{"compound": "Sc12ZnIn3", "space_group": "P4/mmm", "system": "Pb substituting for In (site 2 of 2), 1 out of 6", "method": "SCAN+rVV10", "near-Fermi-level density of states (DOS, window half-width ≈ 0.4 eV) [states/eV per atom]": 1.405}
{"compound": "LuPd2Si2", "space_group": "I4/mmm", "system": "Au substituting for Pd, 1 out of 10", "method": "HLE17", "near-Fermi-level density of states (DOS, window half-width ≈ 0.4 eV) [states/eV per atom]": 0.387}
{"compound": "Pt3Ag3Te8", "space_group": "R-3m", "method": "r²SCAN+D3(BJ)-ATM", "near-Fermi-level density of states (DOS, window half-width ≈ 0.4 eV) [states/eV per atom]": 0.496}
{"compound": "MgNi2Si2", "space_group": "I4/mmm", "method": "r2SCAN", "near-Fermi-level density of states (DOS, window half-width ≈ 0.4 eV) [states/eV per atom]": 0.462}
{"compound": "AuCuIn4", "space_group": "P4/mmm", "system": "neutral antisite Au on the Cu sublattice, simulation box of 24 atoms", "method": "PBEsol", "near-Fermi-level density of states (DOS, window half-width ≈ 0.4 eV) [states/eV per atom]": 0.307}
{"compound": "Ti5Ta3C4", "space_group": "R3m", "system": "Sc substituting for Ti (site 1 of 3), 1 out of 20", "method": "PBEsol", "near-Fermi-level density of states (DOS, window half-width ≈ 0.4 eV) [states/eV per atom]": 0.615}
{"compound": "ZrAuGe2", "space_group": "P4/mmm", "method": "r2SCAN", "near-Fermi-level density of states (DOS, window half-width ≈ 0.4 eV) [states/eV per atom]": 0.408}
{"compound": "Ru4Al5Ge", "space_group": "Cmmm", "method": "PBEsol", "near-Fermi-level density of states (DOS, window half-width ≈ 0.4 eV) [states/eV per atom]": 0.228, "enthalpy of mixing ΔH_mix from the I4/mmm end members Ru2Al3 and Ru2Ge3 [meV/atom]": -17.97}
{"compound": "Fe4RhPt", "space_group": "F-43m", "system": "neutral antisite Fe on the Pt sublattice, simulation box of 24 atoms", "method": "r²SCAN+rVV10", "near-Fermi-level density of states (DOS, window half-width ≈ 0.4 eV) [states/eV per atom]": 0.607, "spin polarization near the Fermi level [%]": -55.58, "total magnetic moment per cell [Bohr magnetons]": 52.31, "maximum local spin moment [Bohr magnetons]": 3.306}
{"compound": "Au2In3Sn", "space_group": "P-4m2", "system": "neutral antisite In on the Au sublattice, simulation box of 24 atoms", "method": "HSE06", "near-Fermi-level density of states (DOS, window half-width ≈ 0.4 eV) [states/eV per atom]": 0.305}
{"compound": "YIrSn", "space_group": "Pnma", "system": "Pt substituting for Ir, 1 out of 8", "method": "optB88-vdW", "near-Fermi-level density of states (DOS, window half-width ≈ 0.4 eV) [states/eV per atom]": 0.575}
{"compound": "Nb6SnSe8", "space_group": "P-3", "system": "Br substituting for Se (6-fold site), 1 out of 16", "method": "LDA", "remark": "doubtful: the average over energy may be far from the value at the Fermi level itself, and can even change the other way", "near-Fermi-level density of states (DOS, window half-width ≈ 0.4 eV) [states/eV per atom]": 0.363}
{"compound": "stannite-type Cu2CoGeS4", "system": "Cd substituting for Cu, 1 out of 8", "method": "PBEsol", "remark": "not the ground state; doubtful: the moment doesn't fit the electron count, so bands are partly filled on this k-mesh", "near-Fermi-level density of states (DOS, window half-width ≈ 0.4 eV) [states/eV per atom]": 0.469, "spin polarization near the Fermi level [%]": -48.97, "total magnetic moment per cell [Bohr magnetons]": 10.09, "maximum local spin moment [Bohr magnetons]": 1.782}
{"compound": "2H-NbS2", "space_group": "P63/mmc", "method": "r²SCAN+D3(BJ)", "near-Fermi-level density of states (DOS, window half-width ≈ 0.4 eV) [states/eV per atom]": 0.706}
{"compound": "Fe4PdNi7", "space_group": "P-1", "system": "neutral antisite Ni on the Fe sublattice (next to 3 Fe, 8 Ni and 1 Pd), simulation box of 24 atoms", "method": "r²SCAN+rVV10", "near-Fermi-level density of states (DOS, window half-width ≈ 0.4 eV) [states/eV per atom]": 0.790, "spin polarization near the Fermi level [%]": -64.88, "total magnetic moment per cell [Bohr magnetons]": 32.51, "maximum local spin moment [Bohr magnetons]": 3.146}
{"compound": "Ti4Rh5Cu", "space_group": "P4/mmm", "system": "neutral Cu monovacancy, simulation box of 40 atoms", "method": "PBEsol", "near-Fermi-level density of states (DOS, window half-width ≈ 0.4 eV) [states/eV per atom]": 0.868}